Computed values

HSE06 gives a C vacancy near the interface of SiO2 on 4H-SiC(11-20) (4-fold Si-coordinated site in 4H-SiC, 5.3 Å away from interface 2) (remark: one site in one model; this method missed its lab check) an Et − Ev (+2/+1), 4H-SiC of 1.55 eV, an EC − ε(+2/+1) of 4H-SiC of 1.59 eV, an Et − Ev (+2/+1), a-SiO2 of 3.67 eV, an energy from the +2/+1 transition level up to the amorphous SiO2 CBM of 3.80 eV, an Et − Ev (+1/0), 4H-SiC of 1.59 eV and an EC − ε(+1/0) of 4H-SiC of 1.54 eV.